| Crystal | Space group | Functional | Distance to the next valence band [eV] |
|---|---|---|---|
| ordered Zr0.5Ti0.5PdSn | No. 6 | r²SCAN | 0.00 |
| bismuth tantalum oxide (Bi7Ta3O18) | No. 12 | r²SCAN | 0.08 |
| tetrabromophosphonium tribromide | No. 62 | r2SCAN+rVV10 | 0.00 |
| tetraphosphorus pentasulfide | No. 4 | r2SCAN+rVV10 | 0.00 |
| sodium lead thorium selenide (Na2Pb3ThSe6) | No. 12 | r2SCAN+rVV10 | 0.31 |
| Bi4SnS7 | P-3m1 | r2SCAN+rVV10 | 0.14 |
| cesium sodium thallium arsenide (Cs2NaTlAs2) | No. 72 | r2SCAN+rVV10 | 0.11 |
| GaSiTe | No. 166 | r2SCAN+rVV10 | 0.72 |
| sodium gold arsenide (Na5AuAs2) | No. 166 | r²SCAN | 0.00 |
| thallium praseodymium molybdenum oxide (TlPrMo2O8) | No. 126 | r²SCAN | 0.00 |
| Rb2AuHCl6 | I4/mmm | r2SCAN+rVV10 | 0.11 |
| double perovskite Ba2TmSbO6 | - | r²SCAN | 0.00 |
| Na6OTe2 | P-3m1 | r²SCAN | 0.00 |
| CaSeO3·6H2O | No. 146 | r2SCAN+rVV10 | 0.42 |
| ordered ZnTe0.75Se0.25 | No. 215 | r2SCAN+rVV10 | 0.00 |
| ZnGa2Te4 | I-42m | r2SCAN+rVV10 | 0.00 |